DFT results

crystal, method, remark, result
"ReSi contact on Si(001), with Sb segregated at the interface", r2SCAN with HSE06 band edges, this method failed its lab check, electron barrier 0.47 eV; hole barrier 0.65 eV
rhombohedral RbLaS₂(0001) grown on cubic ZrO₂(111), r2SCAN+rVV10 with HSE06 band edges, -, valence offset (film less substrate) 4.33 eV; conduction offset (film less substrate) 2.76 eV
crystalline Hf₃WN₄/amorphous Al₂O₃, DFT-r2SCAN, a learned potential made the glass, work function of the parted electrode 4.350 eV; unrelaxed work of separation 1.078 J/m²
VSb2 on 3C-SiC(001), r2SCAN with HSE06 band edges, this method failed its lab check, electron barrier 0.59 eV; hole barrier 1.63 eV
orthorhombic FeSe₂(010)/tetragonal K₂PdCl₄(001) junction, r2SCAN+rVV10, -, work of separation 0.16 J/m²; shortest distance across 3.19 Å; interface dipole 0.91 eV
rhombohedral IrF₃(101̄4) grown on zinc-blende AlSb(110), r2SCAN+rVV10 with HSE06 band edges, -, valence offset (film less substrate) -1.17 eV; conduction offset (film less substrate) 0.50 eV
cubic MgAu(110)/tetragonal InGaP₂(112) [zincblende (110)] stack, r2SCAN+rVV10 with HSE06 band edges, this method failed a lab check: a barrier's change between two metals on one substrate, electron barrier 0.82 eV; hole barrier 0.96 eV
tetragonal BaTiO₃(110) grown on tetragonal ZnF₂(100), r2SCAN+rVV10 with HSE06 band edges, -, valence offset (film less substrate) 2.16 eV; conduction offset (film less substrate) -0.71 eV